Q: What does harmonic transition-state theory on rev-vdW-DF2 give for PH₃(ads) → PH₂(ads) + H(ads) on Al/Cu-terminated θ-CuAl₂(101) (remark: this method missed its lab check on barriers)?
A: The 200 °C forward rate constant, log10(k/s⁻¹) is 6.1, the 300 °C forward rate constant, log10(k/s⁻¹) is 7.3, the 400 °C forward rate constant, log10(k/s⁻¹) is 8.1, the log10 of the reverse rate constant in s⁻¹ at 300 °C, per site at unit coverages is 3.4 and the log10 of the probability of reaction per surface impingement from the gas at 300 °C is -3.6.

Task: estimate the harmonic transition-state theory on RPBE//rev-vdW-DF2 result for the reaction Co(tmeda)Cl2* → CoCl2* + tmeda* on Co/Si-terminated CoSi2(110) (tmeda: tetramethylethylenediamine) (remark: the path may rise further; only an estimate, as no saddle converged).
Answer: 200 °C forward rate constant, log10(k/s⁻¹) 10.7, 300 °C forward rate constant, log10(k/s⁻¹) 11.3, 400 °C forward rate constant, log10(k/s⁻¹) 11.7, log10 of the reverse rate constant in s⁻¹ at 300 °C, per site at unit coverages 5.7 and log10 of the probability of reaction per surface impingement from the gas at 300 °C -8.9

Task: estimate the harmonic transition-state theory on RPBE//rev-vdW-DF2 result for the reaction CH3OH* → CH3* + OH* on Ru(10-15) precovered with 1.2 dmpd per nm² (1.69 nm² cell, dmpd: 2,4-dimethylpentadienyl).
Answer: 200 °C forward rate constant, log10(k/s⁻¹) -1.9, 300 °C forward rate constant, log10(k/s⁻¹) 0.8, 400 °C forward rate constant, log10(k/s⁻¹) 2.8, log10 of the reverse rate constant in s⁻¹ at 300 °C, per site at unit coverages -10.8 and base-10 logarithm of the reaction probability per incident gas molecule at 300 °C, if not blocked by the layer -13.0

Q: What does harmonic transition-state theory on optB88-vdW//rev-vdW-DF2 give for the dissociation of Ta((CH₃)₃CNH₂)(NH)* into Ta(NH)* and (CH₃)₃CNH₂* on N-terminated ε-TaN(101̄1) (remark: the same calculation in rev-vdW-DF2 missed its lab check on barriers)?
A: The 200 °C forward rate constant, log10(k/s⁻¹) is 1.4, the 300 °C forward rate constant, log10(k/s⁻¹) is 3.6, the 400 °C forward rate constant, log10(k/s⁻¹) is 5.1 and the log10 of the reverse rate constant in s⁻¹ at 300 °C, per site at unit coverages is 1.5.

Q: What does harmonic transition-state theory on optB88-vdW//rev-vdW-DF2 give for the reaction Al(dmap)Cl* → AlCl* + dmap* on Al/Cu-terminated η2-CuAl(001) (axes b < c < a) (dmap: 1-dimethylamino-2-propoxide) (remark: the same calculation in rev-vdW-DF2 missed its lab check on barriers; DFT didn't follow the whole path)?
A: The 200 °C forward rate constant, log10(k/s⁻¹) is -0.7, the 300 °C forward rate constant, log10(k/s⁻¹) is 1.7, the 400 °C forward rate constant, log10(k/s⁻¹) is 3.4 and the log10 of the reverse rate constant in s⁻¹ at 300 °C, per site at unit coverages is 5.9.

Task: estimate the harmonic transition-state theory on rev-vdW-DF2 result for the reaction MoOCl3* → MoOCl2* + Cl* on Mo(110) precovered with 23.2 B per nm² (1.12 nm² cell) (remark: this method missed its lab check on clean surfaces' barriers; may be too fast, as any rise to the separated fragments isn't counted).
Answer: 200 °C forward rate constant, log10(k/s⁻¹) 10.0, 300 °C forward rate constant, log10(k/s⁻¹) 10.5, 400 °C forward rate constant, log10(k/s⁻¹) 10.8 and log10 of the probability of reaction per surface impingement from the gas at 300 °C 0.0

Task: estimate the harmonic transition-state theory on r²SCAN+rVV10//rev-vdW-DF2 result for the reaction MoI* + H* → Mo* + HI* on Mo/Si-terminated tetragonal MoSi2(110) (remark: the same calculation in rev-vdW-DF2 missed its lab check on barriers; no saddle, and the path may rise further).
Answer: log10 of the forward rate constant in site⁻¹ s⁻¹ at 200 °C and unit coverages -7.6, log10 of the forward rate constant in site⁻¹ s⁻¹ at 300 °C and unit coverages -3.9, log10 of the forward rate constant in site⁻¹ s⁻¹ at 400 °C and unit coverages -1.3 and log10 of the reverse rate constant in s⁻¹ at 300 °C, per site at unit coverages 13.1

Q: What does harmonic transition-state theory on optB88-vdW//rev-vdW-DF2 give for NH_ads → H_ads + N_ads on the (100) surface of rhodium (remark: the same calculation in rev-vdW-DF2 missed its lab check on barriers)?
A: The 200 °C forward rate constant, log10(k/s⁻¹) is -0.1, the 300 °C forward rate constant, log10(k/s⁻¹) is 2.3, the 400 °C forward rate constant, log10(k/s⁻¹) is 4.0 and the log10 of the reverse rate constant in s⁻¹ at 300 °C, per site at unit coverages is 2.7.

Task: estimate the harmonic transition-state theory on optB88-vdW//rev-vdW-DF2 result for the reaction Ru(chd)(CO)3* → Ru(cyclo[CH2CHCHCHCHCH])(CO)3* + H* on Al/Ru-terminated RuAl(110) (chd: 1,3-cyclohexadiene) (remark: the same calculation in rev-vdW-DF2 missed its lab check on barriers; the barrier may be far too high, as the path may not begin at the reactant's lowest pose).
Answer: 200 °C forward rate constant, log10(k/s⁻¹) -1.9, 300 °C forward rate constant, log10(k/s⁻¹) 1.0, 400 °C forward rate constant, log10(k/s⁻¹) 3.1 and log10 of the probability of reaction per surface impingement from the gas at 300 °C 0.0

Task: estimate the harmonic transition-state theory on r²SCAN+rVV10//rev-vdW-DF2 result for C₂H₅* → C₂H₄* + H* on the Si-terminated Mo₅Si₃(110) surface (remark: the same calculation in rev-vdW-DF2 missed its lab check on barriers).
Answer: 200 °C forward rate constant, log10(k/s⁻¹) 1.0, 300 °C forward rate constant, log10(k/s⁻¹) 3.0, 400 °C forward rate constant, log10(k/s⁻¹) 4.4 and log10 of the reverse rate constant in s⁻¹ at 300 °C, per site at unit coverages -1.1

Task: estimate the harmonic transition-state theory on optB88-vdW//rev-vdW-DF2 result for SiH₃N(CH₃)₂* → SiH₂N(CH₃)₂* + H* on I-precovered, Si-terminated TaSi₂(101̄2) (6.5 I/nm²) (slab cell with a surface area of 1.53 nm²) (remark: the same calculation in rev-vdW-DF2 missed its lab check on clean surfaces' barriers; the surface itself rearranges; an adsorbed state may be short-lived; it may split as it lands; the search may have missed a lower arrangement of the layer; may be too fast, as any rise to the separated fragments isn't counted).
Answer: 200 °C forward rate constant, log10(k/s⁻¹) -12.4, 300 °C forward rate constant, log10(k/s⁻¹) -8.6 and 400 °C forward rate constant, log10(k/s⁻¹) -5.9

Q: What does harmonic transition-state theory on rev-vdW-DF2 give for the reaction CpH* → (Cp)* + H* on Cu(111) (remark: this method missed its lab check on barriers)?
A: The 200 °C forward rate constant, log10(k/s⁻¹) is 7.9, the 300 °C forward rate constant, log10(k/s⁻¹) is 8.8, the 400 °C forward rate constant, log10(k/s⁻¹) is 9.5, the log10 of the reverse rate constant in s⁻¹ at 300 °C, per site at unit coverages is 4.4 and the log10 of the probability of reaction per surface impingement from the gas at 300 °C is -2.9.

Q: What does harmonic transition-state theory on RPBE//rev-vdW-DF2 give for the acac-release step SiH₃OC(CH₃)(CHC(CH₃)(O))* ⟶ acac* + SiH₃* at the Ir(100) surface (acac: acetylacetonate) (remark: a lower, chelated state may have been missed; the path may rise further; it probably has a faster way to split; only an estimate, as no saddle converged; a reactant or product has no intact minimum; further bonds break past the saddle)?
A: The 200 °C forward rate constant, log10(k/s⁻¹) is 9.9, the 300 °C forward rate constant, log10(k/s⁻¹) is 10.3 and the 400 °C forward rate constant, log10(k/s⁻¹) is 10.6.

Q: What does harmonic transition-state theory on rev-vdW-DF2 give for the elementary step SiH₃N(CH₃)₂* → SiH₂N(CH₃)₂* + H* on NiSi(111) (Ni/Si termination) precovered with 1.9 cyclopentadienyl (Cp) per nm² (slab cell with a surface area of 1.54 nm²) (remark: this method missed its lab check on clean surfaces' barriers; an adsorbed state may be short-lived; the saddle has no imaginary mode on a rigid slab; the saddle is mainly another motion than the bond's breaking; may be too fast, as any rise to the separated fragments isn't counted)?
A: The 200 °C forward rate constant, log10(k/s⁻¹) is 11.4, the 300 °C forward rate constant, log10(k/s⁻¹) is 11.6 and the 400 °C forward rate constant, log10(k/s⁻¹) is 11.7.

Q: What does harmonic transition-state theory on RPBE//rev-vdW-DF2 give for hydrogen loss from adsorbed SiH₂I₂ (SiH₂I₂* → SiHI₂* + H*) on the Si-terminated C54-TiSi₂(111) slab carrying 3.7 preadsorbed N(CH₃)₂/nm² (slab cell with a surface area of 1.36 nm²) (remark: it may split as it lands; the reactant is unbound in this method, so this means little)?
A: The 200 °C forward rate constant, log10(k/s⁻¹) is -0.7, the 300 °C forward rate constant, log10(k/s⁻¹) is 1.8 and the 400 °C forward rate constant, log10(k/s⁻¹) is 3.5.

Task: estimate the harmonic transition-state theory on optB88-vdW//rev-vdW-DF2 result for the reaction Al(CH3)(Cp)* → Al(CH3)* + (Cp)* on Al-terminated Ni2Al3(10-11) (remark: the same calculation in rev-vdW-DF2 missed its lab check on barriers).
Answer: 200 °C forward rate constant, log10(k/s⁻¹) 11.5, 300 °C forward rate constant, log10(k/s⁻¹) 11.8, 400 °C forward rate constant, log10(k/s⁻¹) 12.1 and log10 of the reverse rate constant in s⁻¹ at 300 °C, per site at unit coverages 2.7